formula; space group; case; functional; remark; surface energy [J/m2]
orthorhombic AlGa2Mg3(010) surface; Ibam; t_film = 7.1 Å; hybrid DFT (HSE06); doubtful: it includes the strain energy of another functional's geometry; 0.70
monoclinic ordered Hf0.5Ti0.5Ni(100) surface; P21/m; t_film = 4.7 Å; DFT (PBEsol); -; 1.90